* InGaZnO4 in the amorphous phase, O atom (bonded to 1 In, 2 Ga and 1 Zn; 3.01 Å from the defect) at an O vacancy holding two H (charge 0; as two H on metals; the missing O was bonded to 1 In and 2 Ga; nearest metals Ga at 2.0 Å, Ga at 2.0 Å, In at 2.4 Å, Zn at 2.9 Å and Zn at 3.0 Å): r2SCAN meta-GGA (remark: not checked against measurements; a learned potential made the glass; with the core hole its sign may differ) initial-state O 1s binding-energy shift (relative to its element's mean in the defect-free film) 0.21 eV, initial-state O 1s binding-energy shift (relative to the same atom without the defect) 0.07 eV